Zn2MgO3 [Immm, #71] / r2SCAN meta-GGA / lattice thermal conductivity along the a axis at room temperature from the Boltzmann transport equation with r2SCAN: 12.29 W/mK / κ_L along b at room temperature (r2SCAN, phonon BTE): 10.65 W/mK / lattice thermal conductivity along [001] at room temperature obtained by solving the BTE with r2SCAN force constants: 10.61 W/mK / Λ at κ_cum/κ_L = 0.5 (r2SCAN phonon BTE, 300 K): 156.2 nm / isotopically pure average lattice thermal conductivity at room temperature (r2SCAN, BTE): 11.34 W/mK / four-phonon contribution to the total scattering rate of heat-carrying phonons at room temperature (BTE, r2SCAN): 13.6 %
CuLuO2 [P6_3/mmc, #194] / r2SCAN, from the elastic constants / longitudinal sound velocity v_l (polycrystalline average): 4.93 km/s / polycrystalline shear wave velocity v_s: 2.26 km/s / θ_D from the elastic constants C_ij: 299 K
PbSe4 [P2_12_12_1, #19] / r2SCAN+rVV10 / V/N: 28.8 A^3/atom
Ta2ReMn [Fm-3m] / r2SCAN meta-GGA / formation enthalpy: -0.29 eV per atom
AgRhScDy [F-43m, #216] / DFT (PBEsol) / crystal density: 9.00 g/cm3 / DOS(E_F): 0.65 per eV per atom
ReSi2 [P6222], no spin / r2SCAN meta-GGA / crystal density: 10.25 g/cm3 / atomisation energy per atom: 5.68 eV per atom / DOS(E_F): 0.292 per eV per atom; vs experimental value: ReSi2 (phase not stated): density 10.694 g/cm³ (X-ray)
Fe5IrB2 [Amm2] / r2SCAN meta-GGA / maximum magnetic moment on an individual atom: 3.15 μB / magnetisation μ_0M: 1.97 T / unsigned degree of spin polarisation at E_F: 30 % / energy advantage of parallel spin alignment over the best alternative arrangement: 18 meV per magnetic atom
Ti5B6 [Cmmm, #65] / r2SCAN, at 300 K with vibrations / equilibrium volume at room temperature (r2SCAN + phonons): 10.11 A^3/atom
MoHg2O4 [P2/c, #13] / r2SCAN meta-GGA / calculated Kane energy E_P of the lowest direct interband transition: 3.77 eV
TiHfMg2Cu4O8 [C2/c, #15] / r2SCAN meta-GGA / V/N: 11.9 A^3/atom
Nb3Bi2Te5 [I-43m, #217], temperature: 600, bands: hse06, carriers: electrons, doping: 19 / AMSET without the carriers' screening of phonons (r2SCAN's bands fitted to HSE06's, with spin-orbit coupling) / n-type Seebeck coefficient S (10¹⁹ cm⁻³, 600 K, AMSET): -496 μV K⁻¹ / n-type PF_max at 600 K calculated with AMSET: 10.2 μW/(cm K²) / peak n-type thermoelectric power factor S²σ at 600 K along the most favorable axis, from AMSET: 10.2 μW/(cm K²) / best-to-worst-axis S²σ ratio at 600 K from AMSET, at the electron concentration that maximizes the best-axis S²σ: 1.0 / zT_max (n-type, 600 K, assumed κ_lat): 0.56
Mg2Y [Fd-3m, #227] / r2SCAN meta-GGA / Fermi velocity (RMS average): 3.73 10⁵ m/s / plasma frequency along the a axis: 3.77 eV / plasma energy along the b direction: 3.77 eV / plasma frequency along the c axis: 3.77 eV
KSb2Se4 [P-1] / HSE06 hybrid DFT / calculated E_gap: 1.61 eV
BeNiSi [F-43m, #216] / r2SCAN meta-GGA / K_0: 155 GPa
Ga12NiO19 [R-3, #148], temperature: 300 / r2SCAN meta-GGA (remark: without scattering by spins) / κ_L along the highest-κ direction at room temperature (r2SCAN, BTE): 8.12 W/mK / isotopically pure average lattice thermal conductivity at room temperature (r2SCAN, BTE): 7.63 W/mK / lattice thermal conductivity along the a axis at room temperature from the Boltzmann transport equation with r2SCAN: 7.33 W/mK / κ_L along b at room temperature (r2SCAN, phonon BTE): 7.33 W/mK / lattice thermal conductivity along [001] at room temperature obtained by solving the BTE with r2SCAN force constants: 8.12 W/mK
2H-WS2 [P63/mmc] / HSE06 hybrid DFT / calculated lowest direct bandgap: 2.30 eV; vs experimental value: smallest direct gap 2.0 eV (300 K, A exciton transition energy, exciton binding not added)